{"formula": "tetragonal CaSnSe2", "sg": "I41/amd", "xc": "r2SCAN+rVV10", "volumetric mass density [g cm⁻³]": 4.95, "energy of cohesion [eV per atom]": 4.14}
{"formula": "Ba2FeO4", "sg": "P21/c", "xc": "DFT-r2SCAN", "volumetric mass density [g cm⁻³]": 5.54, "energy above the lowest-energy combination of other phases [meV/atom]": 13, "energy of cohesion [eV per atom]": 5.31}
{"formula": "TiTaN", "sg": "P3m1", "xc": "DFT-r2SCAN", "volumetric mass density [g cm⁻³]": 10.52, "energy above the lowest-energy combination of other phases [meV/atom]": 42, "energy of cohesion [eV per atom]": 7.08, "N(EF) [per eV per atom]": 0.26}
{"formula": "orthorhombic Sr2Cu2O5", "sg": "Pna21", "xc": "r2SCAN+U+rVV10", "volumetric mass density [g cm⁻³]": 4.91, "energy above the lowest-energy combination of other phases [meV/atom]": 37}
{"formula": "Na2MgSn", "sg": "P63/mmc", "xc": "DFT-r2SCAN", "volumetric mass density [g cm⁻³]": 2.86, "energy above the lowest-energy combination of other phases [meV/atom]": -39, "energy of cohesion [eV per atom]": 2.06}
{"formula": "trigonal CaZn2N2", "sg": "P-3m1", "xc": "r2SCAN+rVV10", "volumetric mass density [g cm⁻³]": 5.44, "energy above the lowest-energy combination of other phases [meV/atom]": -108, "energy of cohesion [eV per atom]": 3.63}
{"formula": "rhombohedral Pd3Tl2S2", "sg": "R-3m", "xc": "DFT-r2SCAN", "volumetric mass density [g cm⁻³]": 9.30, "energy above the lowest-energy combination of other phases [meV/atom]": -20, "energy of cohesion [eV per atom]": 3.62, "N(EF) [per eV per atom]": 0.49}
{"formula": "rhombohedral Y2MnAl3", "sg": "R-3m", "xc": "DFT-r2SCAN", "volumetric mass density [g cm⁻³]": 4.32, "energy above the lowest-energy combination of other phases [meV/atom]": -26, "energy of cohesion [eV per atom]": 4.21, "N(EF) [per eV per atom]": 0.52}
{"formula": "rhombohedral TiVO3", "sg": "R3c", "xc": "DFT-r2SCAN", "volumetric mass density [g cm⁻³]": 4.77, "energy above the lowest-energy combination of other phases [meV/atom]": -24, "energy of cohesion [eV per atom]": 6.56}
{"formula": "monoclinic Cu2VO5", "sg": "P21/c", "xc": "r2SCAN+U+rVV10", "volumetric mass density [g cm⁻³]": 4.29, "energy above the lowest-energy combination of other phases [meV/atom]": 104}
{"formula": "shandite-type Ni3Sn2S2", "sg": "R-3m", "xc": "DFT-r2SCAN", "volumetric mass density [g cm⁻³]": 6.95, "energy above the lowest-energy combination of other phases [meV/atom]": 1, "energy of cohesion [eV per atom]": 4.16, "N(EF) [per eV per atom]": 0.40, "experiment": "density = 6.97 g/cm³ (rhombohedral, calculated from X-ray cell)"}
{"formula": "Mg4Rh7As6", "sg": "Im-3m", "xc": "DFT-r2SCAN", "volumetric mass density [g cm⁻³]": 7.96, "energy above the lowest-energy combination of other phases [meV/atom]": -72, "energy of cohesion [eV per atom]": 4.36, "N(EF) [per eV per atom]": 0.33}